a-In-Ga-O (cation ratio In:Ga = 2:1), In atom (bonded to 5 O and 1 H; to 6 O without the defect; 2.02 Å from the defect) at an O vacancy holding one H (charge +1; as H on metal; the missing O was bonded to 2 In and 2 Ga; nearest metals Ga at 2.0 Å, In at 2.0 Å, In at 2.2 Å, Ga at 2.5 Å and Ga at 3.7 Å); r²SCAN (remark: not checked against measurements; a learned potential made the glass; without the cell's charged background, about 0.2 eV higher per unit of positive charge; with the core hole its sign may differ); initial-state In 1s binding-energy shift (relative to its element's mean in the defect-free film): -0.05 eV; initial-state In 1s binding-energy shift (relative to the same atom without the defect): 0.40 eV
a-In-Zn-O (cation ratio In:Zn = 5:1), In atom (with a share of the trapped electrons; neighbours O at 2.09, 2.17, 2.17 and 2.17 Å; nearest metal In at 2.87 Å; 2.67 Å from the defect) at interstitial H (charge -1; as a hydroxyl; nearest metals Zn at 2.5 Å, Zn at 2.6 Å, In at 2.7 Å, In at 2.7 Å and In at 2.8 Å); r²SCAN (remark: not checked against measurements; a learned potential made the glass; it may ionize in a larger cell; metals trap two of the electrons, and in HSE06 such forms are almost never as stable as charge +1; without the cell's charged background, about 0.2 eV higher per unit of positive charge; with the core hole its sign may differ); initial-state In 1s binding-energy shift (relative to its element's mean in the defect-free film): 0.27 eV; initial-state In 1s binding-energy shift (relative to the same atom without the defect): 0.51 eV
a-In-Ga-O (cation ratio In:Ga = 3:1), In atom (bonded to 4 O; 3.06 Å from the defect) at an O vacancy (charge +2; the missing O was bonded to 2 In and 1 Ga; nearest metals Ga at 2.1 Å, In at 2.5 Å, In at 2.7 Å, In at 3.1 Å and In at 3.2 Å); r²SCAN (remark: not checked against measurements; a learned potential made the glass; without the cell's charged background, about 0.2 eV higher per unit of positive charge; with the core hole its sign may differ); initial-state In 1s binding-energy shift (relative to its element's mean in the defect-free film): 0.08 eV; initial-state In 1s binding-energy shift (relative to the same atom without the defect): -0.12 eV
a-In-Zn-O (cation ratio In:Zn = 2:1), In atom (bonded to 6 O; to 5 O without the defect; 3.62 Å from the defect) at an O vacancy (charge +2; the missing O was bonded to 2 In and 2 Zn; nearest metals Zn at 2.0 Å, In at 2.2 Å, Zn at 2.3 Å, In at 2.4 Å and In at 3.6 Å); r²SCAN (remark: not checked against measurements; a learned potential made the glass; includes a lasting rearrangement of the glass; without the cell's charged background, about 0.2 eV higher per unit of positive charge; with the core hole its sign may differ); initial-state In 1s binding-energy shift (relative to its element's mean in the defect-free film): 0.08 eV; initial-state In 1s binding-energy shift (relative to the same atom without the defect): 0.16 eV